When Sc2TaNbO8 (Pnc2) (under 4 GPa) is calculated with MACE-MPA-0 (machine-learned potential), the volume per atom is 11.6 Å3/atom.

We ran MACE-MPA-0 (machine-learned potential) on LaCuGe (P-6m2) ((0001) biaxial strain, ε = +0.75%) and found that its volume per atom is 22.7 Å3/atom.

We ran GGA-PBEsol on K3AlF6 (tripotassium hexafluoroaluminate) (Fm-3m) and found that its volume per atom is 15.7 Å3/atom.

We ran GFN1-xTB (tight binding) on HfPd7 (Fm-3m) (under 6 GPa) and found that its volume per atom is 16.1 Å3/atom.

When La2TaNbO8 (C2) ((100) biaxial strain, ε = -0.75%) is calculated with GGA-PBEsol, the volume per atom is 13.4 Å3/atom.

When CuC2N3 (copper(I) dicyanamide) (Cmcm) is calculated with HSE06+D3, the volume per atom is 14.8 Å3/atom.

When Co2CuAl3 (P4/mmm) (+0.75% biaxial strain in the (100) plane) is calculated with AM05, the volume per atom is 11.9 Å3/atom.

We ran GGA-PBEsol on ordered Sn0.5Si6.5Pb (P-42m) ((001) biaxial strain, ε = +2.4%) and found that its volume per atom is 23.4 Å3/atom.

We ran optPBE-vdW on BaHfNb2O8 (P-3m1) and found that its volume per atom is 18.4 Å3/atom.

We ran PET-OMat-S (machine-learned potential) on FePdS2 (P-6m2) (under 4 GPa) and found that its volume per atom is 14.9 Å3/atom.

We ran r2SCAN+SOC on Pt7Al (Fm-3m) and found that its volume per atom is 15.0 Å3/atom.

We ran r²SCAN on SrPbMgH6 (P3m1) and found that its volume per atom is 12.4 Å3/atom.